Simulation summary

tetragonal LiAgB2Se4 (I-4)
functional: GGA-PBEsol
energy of formation: -0.3 eV per atom

trigonal Hf3Ti2SSe9 (P3m1)
functional: r2SCAN+rVV10+SOC
energy of formation: -1.5 eV per atom

rhombohedral SrNiLiGa (R3m)
functional: r2SCAN meta-GGA
energy of formation: -0.3 eV per atom

Sc6In2O (Fm-3m)
functional: rev-vdW-DF2
energy of formation: -1.0 eV per atom

Pt8Sn (I4/mmm)
functional: SOGGA
energy of formation: -0.2 eV per atom

trigonal CdSiTeO6 (P312)
functional: SevenNet-l3i5 (machine-learned potential)
energy of formation: -1.6 eV per atom

ZrTi2VGe2 (P4mm)
functional: optPBE-vdW
energy of formation: -0.5 eV per atom

CaCrMnP2 (I-4m2)
functional: r2SCAN meta-GGA
remark: doubtful: it relaxed to a cell whose proportions differ from the given one's by over 8%
energy of formation: -0.8 eV per atom

tetragonal TaNb3C4 (I4/mmm)
functional: GGA-PBEsol
energy of formation: -0.7 eV per atom

trigonal MgZnTe2 (P-31m)
functional: r2SCAN meta-GGA
energy of formation: -0.6 eV per atom

Sn2ReMoS8 (P3m1)
functional: optB88-vdW
energy of formation: -0.4 eV per atom

tetragonal TaCr7 (I4/mmm)
functional: r2SCAN-L
energy of formation: 0.1 eV per atom

MoSi2-type Ti2Pd
functional: DFT-LDA
energy of formation: -0.5 eV per atom

chalcopyrite beryllium silicon nitride
functional: SCAN
energy of formation: -1.5 eV per atom

cubic nickel disilicide (Fm-3m)
functional: SevenNet-0 (machine-learned potential)
energy of formation: -0.4 eV per atom
expt.: formation enthalpy = -86.5 kJ/mol (298 K)

cubic HfRuCoAl (F-43m)
functional: HSE06 hybrid DFT
remark: doubtful: it includes the strain energy of another functional's geometry
energy of formation: -0.8 eV per atom

LiTcF6 (Fm-3m)
functional: rVV10
energy of formation: -2.4 eV per atom

tetragonal Y3Pt2Zn (P4/mmm)
functional: r2SCAN-L
energy of formation: -1.0 eV per atom

NaLiTeO4 (I-4)
functional: PBEsol+D3
remark: doubtful: it relaxed to a cell whose proportions differ from the given one's by over 8%
energy of formation: -1.4 eV per atom

kesterite copper cadmium germanium sulfide (I-4)
functional: PET-OMat-S (machine-learned potential)
energy of formation: -0.4 eV per atom

monoclinic SrCaSn3O8 (Cm)
functional: r2SCAN+rVV10
energy of formation: -2.4 eV per atom

tetragonal Ni2ZrGe2 (I4/mmm)
functional: GGA-PBEsol
energy of formation: -0.6 eV per atom

cubic AgZrRuRh (F-43m)
functional: GGA-PBEsol
energy of formation: -0.1 eV per atom

rhombohedral Cs2AgCl (R3m)
functional: r2SCAN meta-GGA
energy of formation: -1.0 eV per atom